ordered Rb0.5K0.5CuH2 in F-43m
functional: MACE-MPA-0 (machine-learned potential)
highest Γ-point phonon frequency of the simulation cell: 1614 cm-1
ν_VRH: 0.275
longitudinal sound speed in the polycrystalline material: 4.334 km s⁻¹
transverse sound velocity vt of the polycrystalline aggregate: 2.416 km s⁻¹
elastic Debye temperature θD: 325.8 K

AlGa2Sr (010) in Pnma, 10.4 Å slab
functional: DFT (PBEsol)
calculated band-gap energy: 0.00 eV